Calculated properties

When ordered Mg0.5Zn0.5Sn2O3 in #8 is calculated with SevenNet-l3i5+D3(BJ) (machine-learned potential), the mean atomic volume is 17.7 Å³/atom.